r²SCAN+rVV10 run on monolayer PbGeSSe adopting the SnS structure, with Ge and Se located above Pb and S, uniform P reversal with clamped lattice, s the all-atom path length (remark: not checked against measurements) finished: cation off-centring along the armchair axis at path coordinate s = 0.09 Å = 0.28 angstrom, cation off-centring along the armchair axis at path coordinate s = 0.17 Å = 0.24 angstrom, cation off-centring along the armchair axis at path coordinate s = 0.28 Å = 0.16 angstrom, cation off-centring along the armchair axis at path coordinate s = 0.37 Å = 0.09 angstrom, cation off-centring along the armchair axis at path coordinate s = 0.47 Å = 0.00 angstrom, cation off-centring along the armchair axis at path coordinate s = 0.61 Å = -0.12 angstrom